| formula | symmetry | method | remark | formation energy [eV/atom] |
|---|---|---|---|---|
| Hf2ZrTi2N5 | Imm2, #44 | MS2 | doubtful: it includes the strain energy of another functional's geometry | -1.8 |